First-principles data

Sc4Pt3In (P4/mmm, No. 123)
functional: DFT (r2SCAN)
3d-projected local density of states at the Fermi level per eV per scandium atom: 0.52
5d-projected local density of states at the Fermi level per eV per platinum atom: 0.27
5s-projected local density of states at the Fermi level per eV per indium atom: 0.042
5p-projected local density of states at the Fermi level per eV per indium atom: 0.37

Y6InSi2Se3 (C2/m, No. 12)
functional: r²SCAN+rVV10
4d-projected local density of states at the Fermi level per eV per yttrium atom: 0.43
5s-projected local density of states at the Fermi level per eV per indium atom: 0.004
5p-projected local density of states at the Fermi level per eV per indium atom: 0.68
3p-projected local density of states at the Fermi level per eV per silicon atom: 0.27
4p-projected local density of states at the Fermi level per eV per selenium atom: 0.040

Sr2Pd3Si2 (C2/m)
functional: DFT (r2SCAN)
4d-projected local density of states at the Fermi level per eV per strontium atom: 0.17
4d-projected local density of states at the Fermi level per eV per palladium atom: 0.14
3p-projected local density of states at the Fermi level per eV per silicon atom: 0.33

SrPd5Sb3 (Cmcm, No. 63)
functional: DFT (r2SCAN)
4d-projected local density of states at the Fermi level per eV per strontium atom: 0.33
4d-projected local density of states at the Fermi level per eV per palladium atom: 0.28
5s-projected local density of states at the Fermi level per eV per antimony atom: 0.041
5p-projected local density of states at the Fermi level per eV per antimony atom: 0.48

ordered Hf0.5Zr0.5Si2 (Amm2, No. 38)
functional: DFT (r2SCAN)
5d-projected local density of states at the Fermi level per eV per hafnium atom: 0.35
4d-projected local density of states at the Fermi level per eV per zirconium atom: 0.39
3p-projected local density of states at the Fermi level per eV per silicon atom: 0.10

LaRu2Ga3 (Cmcm, No. 63)
functional: DFT (r2SCAN)
5d-projected local density of states at the Fermi level per eV per lanthanum atom: 0.49
4f-projected local density of states at the Fermi level per eV per lanthanum atom: 0.071
4d-projected local density of states at the Fermi level per eV per ruthenium atom: 0.91
4s-projected local density of states at the Fermi level per eV per gallium atom: 0.020
4p-projected local density of states at the Fermi level per eV per gallium atom: 0.21

Ti2Co6C (Fm-3m, No. 225)
functional: DFT (r2SCAN)
3d-projected local density of states at the Fermi level per eV per titanium atom: 0.045
3d-projected local density of states at the Fermi level per eV per cobalt atom: 0.36
2p-projected local density of states at the Fermi level per eV per carbon atom: 0.048

Pd13In2 (P-1, No. 2)
functional: DFT (r2SCAN)
4d-projected local density of states at the Fermi level per eV per palladium atom: 1.22
5s-projected local density of states at the Fermi level per eV per indium atom: 0.075
5p-projected local density of states at the Fermi level per eV per indium atom: 0.15

rock-salt VN
functional: DFT (r2SCAN)
3d-projected local density of states at the Fermi level per eV per vanadium atom: 1.31
2p-projected local density of states at the Fermi level per eV per nitrogen atom: 0.26

Y3Ag2Al4 (C2/m, No. 12)
functional: DFT (r2SCAN)
4d-projected local density of states at the Fermi level per eV per yttrium atom: 0.90
4d-projected local density of states at the Fermi level per eV per silver atom: 0.068
3p-projected local density of states at the Fermi level per eV per aluminum atom: 0.26

Ti2Fe12P7 (P-6, No. 174)
functional: DFT (r2SCAN)
3d-projected local density of states at the Fermi level per eV per titanium atom: 0.43
3d-projected local density of states at the Fermi level per eV per iron atom: 0.41
3p-projected local density of states at the Fermi level per eV per phosphorus atom: 0.041

Y5Ga2Ge (I4/mcm)
functional: DFT (r2SCAN)
4d-projected local density of states at the Fermi level per eV per yttrium atom: 1.04
4s-projected local density of states at the Fermi level per eV per gallium atom: 0.023
4p-projected local density of states at the Fermi level per eV per gallium atom: 0.35
4s-projected local density of states at the Fermi level per eV per germanium atom: 0.006
4p-projected local density of states at the Fermi level per eV per germanium atom: 0.077

Zr4BiAsP2 (P-6m2, No. 187)
functional: DFT (r2SCAN)
4d-projected local density of states at the Fermi level per eV per zirconium atom: 0.43
6s-projected local density of states at the Fermi level per eV per bismuth atom: 0.008
6p-projected local density of states at the Fermi level per eV per bismuth atom: 0.047
4s-projected local density of states at the Fermi level per eV per arsenic atom: 0.003
4p-projected local density of states at the Fermi level per eV per arsenic atom: 0.035
3p-projected local density of states at the Fermi level per eV per phosphorus atom: 0.024

LaMnC2 (Amm2, No. 38)
functional: DFT (r2SCAN)
5d-projected local density of states at the Fermi level per eV per lanthanum atom: 0.32
4f-projected local density of states at the Fermi level per eV per lanthanum atom: 0.040
3d-projected local density of states at the Fermi level per eV per manganese atom: 0.28
2p-projected local density of states at the Fermi level per eV per carbon atom: 0.088

Co5Cr3O16 (Cm, No. 8)
functional: r²SCAN+U
3d-projected local density of states at the Fermi level per eV per cobalt atom: 0.098
3d-projected local density of states at the Fermi level per eV per chromium atom: 0.35
2p-projected local density of states at the Fermi level per eV per oxygen atom: 0.11

Mg2ZrPd9 (P4/mmm, No. 123)
functional: DFT (r2SCAN)
4d-projected local density of states at the Fermi level per eV per zirconium atom: 0.61
4d-projected local density of states at the Fermi level per eV per palladium atom: 0.81

Ti3Fe2Be (P4/mmm)
functional: DFT (r2SCAN)
3d-projected local density of states at the Fermi level per eV per titanium atom: 0.16
3d-projected local density of states at the Fermi level per eV per iron atom: 0.074

CaCo2GeC (Cmcm)
functional: DFT (r2SCAN)
3d-projected local density of states at the Fermi level per eV per calcium atom: 0.22
3d-projected local density of states at the Fermi level per eV per cobalt atom: 0.69
4s-projected local density of states at the Fermi level per eV per germanium atom: 0.027
4p-projected local density of states at the Fermi level per eV per germanium atom: 0.22
2p-projected local density of states at the Fermi level per eV per carbon atom: 0.26

La2Ni3GaGe4 (P-4m2)
functional: DFT (r2SCAN)
4p-projected local density of states at the Fermi level per eV per germanium atom: 0.26

Sr4CaNb3O12 (Im-3m)
functional: DFT (r2SCAN)
4d-projected local density of states at the Fermi level per eV per strontium atom: 0.054
3d-projected local density of states at the Fermi level per eV per calcium atom: 0.18
4d-projected local density of states at the Fermi level per eV per niobium atom: 1.41
2p-projected local density of states at the Fermi level per eV per oxygen atom: 0.073

Ca2ScSe3 (Fddd)
functional: DFT (r2SCAN)
3d-projected local density of states at the Fermi level per eV per calcium atom: 0.29
3d-projected local density of states at the Fermi level per eV per scandium atom: 1.72
4p-projected local density of states at the Fermi level per eV per selenium atom: 0.049

Y3CoIn (P-1, No. 2)
functional: DFT (r2SCAN)
4d-projected local density of states at the Fermi level per eV per yttrium atom: 0.59
3d-projected local density of states at the Fermi level per eV per cobalt atom: 0.46
5s-projected local density of states at the Fermi level per eV per indium atom: 0.025
5p-projected local density of states at the Fermi level per eV per indium atom: 0.43

Sn3SeS3 (P2_1/m, No. 11)
functional: r²SCAN+rVV10
5s-projected local density of states at the Fermi level per eV per tin atom: 0.017
5p-projected local density of states at the Fermi level per eV per tin atom: 0.006
4p-projected local density of states at the Fermi level per eV per selenium atom: 0.014
3p-projected local density of states at the Fermi level per eV per sulfur atom: 0.020

FeCo3 (Immm, No. 71)
functional: DFT (r2SCAN)
3d-projected local density of states at the Fermi level per eV per iron atom: 0.45
3d-projected local density of states at the Fermi level per eV per cobalt atom: 0.66

TiPtGa2 (P4/mmm)
functional: DFT (r2SCAN)
3d-projected local density of states at the Fermi level per eV per titanium atom: 1.14
5d-projected local density of states at the Fermi level per eV per platinum atom: 0.31
4s-projected local density of states at the Fermi level per eV per gallium atom: 0.022
4p-projected local density of states at the Fermi level per eV per gallium atom: 0.14

Zr13S24 (P-1, No. 2)
functional: DFT (r2SCAN)
4d-projected local density of states at the Fermi level per eV per zirconium atom: 0.73
3p-projected local density of states at the Fermi level per eV per sulfur atom: 0.093

Ca3MnN4 (Pnma, No. 62)
functional: DFT (r2SCAN)
3d-projected local density of states at the Fermi level per eV per calcium atom: 0.077
3d-projected local density of states at the Fermi level per eV per manganese atom: 0.91
2p-projected local density of states at the Fermi level per eV per nitrogen atom: 0.23

HfTaC (P3m1, No. 156)
functional: DFT (r2SCAN)
5d-projected local density of states at the Fermi level per eV per hafnium atom: 0.88
5d-projected local density of states at the Fermi level per eV per tantalum atom: 0.94
2p-projected local density of states at the Fermi level per eV per carbon atom: 0.19

La3Ge (Pnma, No. 62)
functional: DFT (r2SCAN)
5d-projected local density of states at the Fermi level per eV per lanthanum atom: 0.60
4f-projected local density of states at the Fermi level per eV per lanthanum atom: 0.054
4s-projected local density of states at the Fermi level per eV per germanium atom: 0.015
4p-projected local density of states at the Fermi level per eV per germanium atom: 0.11

BiGaSbO6 (P-31c, No. 163)
functional: DFT (r2SCAN)
6s-projected local density of states at the Fermi level per eV per bismuth atom: 0.47
6p-projected local density of states at the Fermi level per eV per bismuth atom: 0.015
4s-projected local density of states at the Fermi level per eV per gallium atom: 0.006
4p-projected local density of states at the Fermi level per eV per gallium atom: 0.020
5s-projected local density of states at the Fermi level per eV per antimony atom: 0.008
5p-projected local density of states at the Fermi level per eV per antimony atom: 0.021

TiNbMn2 (P4/mmm, No. 123)
functional: DFT (r2SCAN)
3d-projected local density of states at the Fermi level per eV per titanium atom: 0.29
4d-projected local density of states at the Fermi level per eV per niobium atom: 0.20
3d-projected local density of states at the Fermi level per eV per manganese atom: 0.55

Cu8ZnAl2 (P-1, No. 2)
functional: DFT (r2SCAN)
3d-projected local density of states at the Fermi level per eV per copper atom: 0.088
3d-projected local density of states at the Fermi level per eV per zinc atom: 0.009
3p-projected local density of states at the Fermi level per eV per aluminum atom: 0.43